{"compound": "orthorhombic ScGaF6", "space_group": "Imma", "system": "spin-restricted", "method": "DFT-r2SCAN", "average volume per atom [A^3/atom]": 18}
{"compound": "monoclinic LiCr2O4", "space_group": "P21/c", "method": "DFT-HSE06", "Eg^HSE06 [eV]": 0.00}
{"compound": "NaVI3", "space_group": "R3c", "method": "r2SCAN+U+rVV10", "mass density [g/cm^3]": 4.62}
{"compound": "Ni3Ta2S8", "space_group": "Fmmm", "method": "DFT-PBE", "mass density [g/cm^3]": 4.56, "energy above the lowest-energy combination of other phases [meV atom⁻¹]": 45, "atomization energy per atom [eV/atom]": 4.94}